Simulation summary

(0 1 0) SrHOBr surface [C2/m], 4.2-Å-thick slab by HISS (remark: doubtful: it includes the strain energy of another functional's geometry) => E_surf 0.33 J/m^2
(1 0 0) SnPd₄ surface [Fdd2], 9.6-Å-thick slab by DFT-PBEsol (remark: doubtful: the cells may differ in a second way, such as a distortion that only some of them made, so their differences needn't come from the stated change) => E_surf 1.18 J/m^2